LC-ωPBE-D3(BJ)/SMD//B3LYP-D4 with no outer waters predicts that the aqueous equilibrium [Hf(OH)2(H2O)6]²⁺ + C6H6O ⇌ [Hf(C6H5O)(OH)(H2O)6]²⁺ + H2O (ligand, in any protonation state: phenolate) (remark: not checked against measurements, and ωB97M-V/SMD's mean absolute error on binding constants is 9.3 log units) has a common logarithm of the reaction equilibrium constant at 25 °C of 1.3.

PBE0-D3(BJ)/SMD//B3LYP-D4 with 12 explicit outer waters gives the aqueous equilibrium [MoO2(C3H2O4)(OH)(H2O)]⁻ + C3H4O4 ⇌ [MoO2(C3H2O4)(C3H3O4)(H2O)]⁻ + H2O (ligand, in any protonation state: malonate) (remark: not checked against measurements, and ωB97M-V/SMD's mean absolute error on binding constants is 2.5 log units) a common logarithm of the reaction equilibrium constant at 25 °C of -2.2.

PBE0-D3(BJ)/SMD//B3LYP-D4 with no outer waters gives the aqueous ligand substitution [TeF2(OH)2] + HF → [TeF3(OH)] + H2O (remark: not checked against measurements, and ωB97M-V/SMD's mean absolute error on binding constants is 9.3 log units) a common logarithm of the reaction equilibrium constant at 25 °C of 0.7.

PBE0-D3(BJ)/SMD//B3LYP-D4 with no outer waters gives complex formation in water (C4H6O5 + [Hf(OH)6]²⁻ → [Hf(C4H3O5)(OH)3]²⁻ + 3 H2O) (ligand, in any protonation state: L-malate) (remark: not checked against measurements, and ωB97M-V/SMD's mean absolute error on binding constants is 9.3 log units) a common logarithm of the reaction equilibrium constant at 25 °C of 25.9.

PBE0-D3(BJ)/SMD//B3LYP-D4 with 12 explicit outer waters gives the reaction [TeO(OH)2(H2O)2] + C2H4O2 ⇌ [Te(C2H3O2)(OH)3(H2O)2] in aqueous solution (ligand, in any protonation state: acetate) (remark: not checked against measurements, and ωB97M-V/SMD's mean absolute error on binding constants is 2.5 log units) a common logarithm of the reaction equilibrium constant at 25 °C of 1.2.

r2SCAN-D4/SMD//B3LYP-D4 with no outer waters predicts that the aqueous reaction [Sb(OH)6]⁻ + C2H2O4 → [Sb(C2O4)(OH)4]⁻ + 2 H2O (ligand, in any protonation state: oxalate) (remark: not checked against measurements, and ωB97M-V/SMD's mean absolute error on binding constants is 9.3 log units) has a common logarithm of the reaction equilibrium constant at 25 °C of 11.3.

ωB97M-V/SMD//B3LYP-D4 with no outer waters predicts that the aqueous equilibrium [Zr(OH)4(H2O)2] + C6H6O ⇌ [Zr(C6H5O)(OH)3(H2O)2] + H2O (ligand, in any protonation state: phenolate) (remark: not checked against measurements, and ωB97M-V/SMD's mean absolute error on binding constants is 9.3 log units) has a common logarithm of the reaction equilibrium constant at 25 °C of 2.0 and a ΔG° of reaction at 25 °C of -11.1 kJ mol⁻¹.

r2SCAN-D4/SMD//B3LYP-D4 with no outer waters predicts that the aqueous ligand substitution [NbO(H3SiO4)(OH)2(H2O)2] + H4SiO4 → [NbO(H3SiO4)2(OH)(H2O)2] + H2O (ligand, in any protonation state: silicate) (remark: not checked against measurements, and ωB97M-V/SMD's mean absolute error on binding constants is 9.3 log units) has a common logarithm of the reaction equilibrium constant at 25 °C of 1.7.

PBE0-D3(BJ)/SMD//B3LYP-D4 with 12 explicit outer waters predicts that the aqueous equilibrium [VO2(C3H4O4)(H2O)3]⁺ + C3H4O4 ⇌ [VO(C3H3O4)(C3H4O4)(OH)]⁺ + 3 H2O (ligand, in any protonation state: malonate) (remark: not checked against measurements, and ωB97M-V/SMD's mean absolute error on binding constants is 2.5 log units; a species often fell apart among outer waters) has a common logarithm of the reaction equilibrium constant at 25 °C of 2.5.

LC-ωPBE-D3(BJ)/SMD//B3LYP-D4 with no outer waters predicts that the reaction [VO(C6H5O2)(OH)(H2O)2]⁺ + C6H6O2 ⇌ [VO(C6H5O2)2(H2O)2]⁺ + H2O in aqueous solution (ligand, in any protonation state: catecholate) (remark: not checked against measurements, and ωB97M-V/SMD's mean absolute error on binding constants is 9.3 log units) has a common logarithm of the reaction equilibrium constant at 25 °C of 0.4.

r2SCAN-D4/SMD//B3LYP-D4 with no outer waters predicts that the reaction of [Hf(OH)2(H2O)6]²⁺ with C7H6O3 in water to give [Hf(C7H4O3)(H2O)6]²⁺ and 2 H2O (ligand, in any protonation state: salicylate) (remark: not checked against measurements, and ωB97M-V/SMD's mean absolute error on binding constants is 9.3 log units) has a common logarithm of the reaction equilibrium constant at 25 °C of 3.9.